Simulation summary

La₂ScZrN₄ (P2/m)
functional: DFT-r2SCAN
mean surface energy of the equilibrium shape: 0.85 J/m²
flatness of the equilibrium shape: 1
elongation of the equilibrium shape: 1.04
sphericity of the equilibrium shape: 0.81
formation energy of a 5 nm particle: -1.617 eV per atom

TiSi2O6 (C2/c), (011) surface
functional: DFT-r2SCAN
surface energy: 1.4 J/m2

CsNbTeO₆ (P312)
functional: DFT-HSE06
net magnetic moment: 0.0 μB/atom

RbKAl2Ta2O6F6 (Cm)
functional: DFT-HSE06
calculated band gap: 6.5 eV